elementary step Al(CH3CH(CH2)CH3)I* → CH3CH(CH2)CH3* + AlI* on Al3Ta(110) (Al termination) by optB88-vdW//rev-vdW-DF2 (remark: the same calculation in rev-vdW-DF2 missed its lab check) -> activation energy (Ea) relative to the adsorbed reactant state 0.68 eV
amorphous HfO2 with 6.7 OH groups/nm², F atom (bonded to H; accepting an H bond from O) of intact adsorbed HF, coverage = 0.84/nm2 by HSE06 ΔSCF on r²SCAN+rVV10 geometries (remark: its lab check passed, but had no case like this; one small patch, and a learned potential made the glass; partly dissociated, with a bond stretched by over 18%; at best metastable, as a reacted form is lower) -> BE(F 1s) relative to E_vac of the surface prior to adsorption (single-line experimental calibration) 689.19 eV
Pt4 cluster on Ir(111), minimum-energy configuration found, non-reacted with the surface by DFT (PBEsol) (remark: the same calculation in r2SCAN+rVV10 missed its lab check; a larger cell may hold a lower, longer shape) -> cluster binding energy per atom vs. separated adatoms on the surface (positive = bound) 0.40 eV, adatom detachment energy (one atom, final state an isolated adatom) 0.51 eV, energy per atom relative to the bulk metal 0.62 eV, binding energy relative to separate adsorbed clusters of 2 and 2 atoms (positive if bound) 0.86 eV
(0001) surface of β-Si3N4 with NH2 and NH coverages of 6.0 and 6.0 nm⁻², C atom (bonded to 3 H and C; one of 3 alike) of intact adsorbed AlEt3, coverage = 0.67/nm2 by r²SCAN on r²SCAN+rVV10 geometries -> Q_Bader of C (ground state) 0.04 e, C Bader charge (core-hole state, incl. hole charge) -1.08 e, core-hole-induced increase in the adsorbate's Bader electron count (overestimates CT) 0.06, full span of initial-state C 1s XPS shifts within the set of like atoms (highest − lowest) 0.17 eV
intermediate of the gas-phase ligand exchange Mo(N(CH3)2)4 + BH3 → MoH(N(CH3)2)3 + BH2N(CH3)2, on the singlet surface, new bonds made with the old ones still present by PW6B95-D3(BJ)//ωB97X-D3(BJ) (ωB97X-V for some structures) (remark: not checked against measurements) -> H(298 K) − ΣH(free reactants, 298 K) -194.3 kJ/mol
the gas-phase reaction WO2H2 → WO2H + H by a collision-limit estimate on PBE0-D3(BJ) (remark: not checked against measurements) -> log10 k∞ (s⁻¹), upper bound, 200 °C -19.1, log10 k∞ (s⁻¹), upper bound, 300 °C -12.7, log10 k∞ (s⁻¹), upper bound, 400 °C -8.3
Al(CH3)F2/Mo(110) by optB88-vdW//rev-vdW-DF2 (remark: the same calculation in rev-vdW-DF2 missed its lab check; some starts fell apart, so it may be short-lived) -> adsorption energy, with more negative values meaning stronger binding -1.85 eV, formation energy ΔEf with respect to solid aluminum and gaseous CH4, HF and H2 -4.20 eV
(001)-oriented polar orthorhombic Hf0.5Zr0.5O2 (space group Pca2_1) between short-circuited (110)-oriented molybdenum electrodes, 8-cation-layer monodomain film, cation-ordered, biaxially strained by -2%, sharp interfaces, bcc Mo electrodes strained to the film lattice, P referenced to cubic fluorite by PBEsol on r²SCAN+rVV10 geometries (remark: the same calculation in HSE06 missed its lab check) -> Schottky barrier for electrons ΦBn (P away from the contact) 1.60 eV, electron barrier height for polarization directed toward the interface 1.67 eV, hole barrier height for polarization directed away from the interface 2.44 eV, p-type SBH (polarization into the interface) 2.36 eV
bare buckled-dimer Si(100), p(2×2) cell, following HBr adsorption to 5.1 × 10¹⁴ molecules cm⁻², removal of one surface atom as SiBr4(g), lateral cell area of 1.18 nm² by HSE06//r²SCAN+rVV10 (remark: not checked against measurements; a rebuilt layer, which a real surface needn't reach; an upper bound) -> E_rem, lowest value among the sites found, any ligands sourced from the surface 3.75 eV
Ti vacancy on Al-terminated L10 TiAl(111), unreconstructed surface, lowest-energy termination by RPBE (remark: not checked against measurements; its lowest form is 2 × Al vacancy plus Al on Ti's site plus Al adatom; may include the magnetism of the slab's underside; uses lower magnetic states in which it wasn't relaxed; this ideal face wouldn't be stable in equilibrium) -> 300 °C effective formation energy referred to the bulk crystal at stoichiometry -0.06 eV
SiO2 on the basal planes of 4H-SiC, Si atom (bonded to 3 O at 1.61 to 1.64 Å and 1 C at 1.90 Å; 2.4 Å from the defect's centre; 1.2 Å into the amorphous SiO2 from the interface at the C face (000-1) of 4H-SiC) at interstitial C (charge -1; spin moment 1 μB; 1.8 Å into the amorphous SiO2 from the interface at the C face (000-1) of 4H-SiC) in a stack by r²SCAN ΔSCF on HSE06 geometries (remark: atoms' shifts narrowly missed their lab check; one small model of the interface; the mean of any spin-split line; the frozen core made Si's shifts 12% too large in test molecules; includes this model's interface dipole) -> ΔEB(Si 2p) relative to the mean EB inside the 4H-SiC without the defect 0.69 eV
a-InGaO (In:Ga = 2:1), O atom (neighbours Ga at 1.90 Å (which has 4 O), In at 2.04 Å (4 O), In at 2.21 Å (6 O), In at 2.48 Å (6 O); 3.36 Å from the defect) at an O vacancy (charge +1; the missing O was bonded to 3 In and 1 Ga; nearest metals In at 1.9 Å, In at 2.1 Å, Ga at 2.2 Å, In at 2.7 Å and Ga at 3.3 Å) by LAK on r²SCAN geometries (remark: a learned potential made the glass; this form is never the stable one in HSE06) -> s-channel spin population in the atom's projector augmented-wave sphere 0.005 electrons, p-electron spin moment of the atom within its PAW sphere 0.053 electrons
reaction [VO(OH)3] + H2O2 ⇌ [VO(O2)(OH)(H2O)2] in aqueous solution, ligand, in any protonation state: peroxide by ωB97M-V/SMD//B3LYP-D4 with 12 explicit outer waters (remark: not checked against measurements, and ωB97M-V/SMD's mean absolute error on binding constants is 1.8 log units) -> log K at 25 °C 4.5, ΔG° of reaction at 25 °C -25.6 kJ/mol
Σ3 (112)[1-10] symmetric tilt grain boundary in fluorite CoSi2 by r2SCAN meta-GGA (remark: may include another fault beside the boundary; a lower structure may exist) -> radius of the largest sphere that contains no nucleus 2.33 Å
bare W(110) surface, reaction Mo(MeCp)(CO)2(NO) → Mo(MeCp)(CO)(NO)* + CO* (Mo(MeCp)(CO)2(NO) = dicarbonyl(methylcyclopentadienyl)(nitrosyl)molybdenum), surface cell area 1.13 nm², p = 10 Pa by transition-state theory on r²SCAN+rVV10 (remark: this method missed its lab check on sticking probabilities; the adsorbed molecule has a nearly broken bond; with estimated vibrations) -> log10 of the forward prefactor in s⁻¹ at 250 °C, with the adsorbed state as the initial state 12.7, base-10 logarithm of the unimolecular rate constant from the adsorbed state in s⁻¹ at 250 °C 7.8
CH3N(CH3)CH2C(CH3)(O)O adsorbed on Cu(111) by r²SCAN+rVV10//rev-vdW-DF2 (remark: the same calculation in rev-vdW-DF2 missed its lab check) -> E_f (vs. CH4(g), NH3(g), H2O(g), H2(g)) 4.89 eV
gaseous GaMe(OEt)⁺, singlet, cation of: ethoxo(methyl)gallium by ωB97X-D3(BJ) -> Ga partial atomic charge (Hirshfeld) 0.87 e, charge on the methyl ligand from Hirshfeld population analysis 0.11 e, stockholder (Hirshfeld) charge on the EtO ligand 0.02 e
clean c-TaN(100) with a distorted structure, F atom (bonded to Mo; 2.1 Å above the adsorbate-free surface's top heavy atom) of intact adsorbed MoF6, coverage = 0.65/nm2 by RPBE ΔSCF on r²SCAN+rVV10 geometries (remark: not checked against measurements; the thin slab distorts; the surface is metastable, as it has a lower form; the slab is probably too thin, so it may be 0.4 eV off; at best metastable, as a reacted form is lower) -> ΔBE(F 1s) vs. F bonded to Mo in MoF6(g) (adsorbate-free surface work function Φ added) -6.28 eV
sixth intermediate in the aqueous cleavage of the Si-N bond of Si(NH2)2F-NHSiH3 (a cluster model of silicon nitride) by water (helped by HF), 3 further explicit waters, etchant at 1 mol/L, associative path; at this point: adduct by ωB97M-V/SMD//B3LYP-D4 -> Wiberg bond order between the central Si and the leaving N 0.45, IAO net charge q(Si) of the central atom 1.82 e, q_IAO(leaving N) -0.94 e
near-interface interstitial H atom in the pseudomorphic Al0.5Ga0.5N-on-GaN(0001) stack, 2.4 Å into the Al0.5Ga0.5N from interface 1, the Ga face, (0001), of GaN against Al0.5Ga0.5N, bonded to 1 N at charge +1, bonded to 2 Al + 1 Ga at charge -1 by HISS (remark: one site in one model; shallow levels aren't counted; its depth differs with its charge) -> stable charge state q at EF = EV (GaN) 1 e, stable charge q at the GaN conduction-band edge Fermi level position -1 e
amorphous form of InGaZnO4, O atom (bonded to 1 In and 3 Zn; 2.42 Å from the defect) at an O vacancy (charge +2; the missing O was bonded to 2 Ga and 1 Zn; nearest metals Ga at 1.6 Å, Zn at 1.9 Å, Zn at 2.5 Å, Ga at 2.8 Å and Zn at 3.1 Å) by HSE06 on r²SCAN geometries (remark: such values missed their lab check; a learned potential made the glass; includes a lasting rearrangement of the glass) -> NQCC C_Q for ¹⁷O -2.01 MHz
anatase TiO2 with 2 Sc for Ti and 1 O vacancy in 24 formula units, lowest arrangement found, stress-free, space group Pmm2 by r²SCAN+rVV10 (remark: not checked against measurements) -> calculated VBM–CBM gap 2.63 eV
SiO2 film on a relaxed Si0.75Ge0.25(001) substrate, Ge atom (bonded to 3 Si at 2.39 to 2.40 Å and 1 Ge at 2.45 Å; 7.9 Å into the Si0.75Ge0.25 from the interface) in a stack by HSE06 ΔSCF (remark: atoms' shifts narrowly missed their lab check; one small model of the interface; the alloy is an ordered stand-in) -> Ge 2p CLS vs. mean BE inside Si0.75Ge0.25 0.00 eV
perovskite SrTiO3, (111) film clamped to the lattice of CaRuO3, space group P-1, pseudocubic axes a ≤ b ≤ c by PBEsol on r²SCAN+rVV10 geometries (remark: not checked against measurements) -> site-averaged aa component of the Sr Born effective charge tensor 2.52 e, site-averaged b-axis Born effective charge of strontium 2.55 e, mean Sr Born charge Z* parallel to the c axis 2.55 e, site-averaged aa component of the Ti Born effective charge tensor 7.26 e, site-averaged b-axis Born effective charge of titanium 7.27 e, mean Ti Born charge Z* parallel to the c axis 7.26 e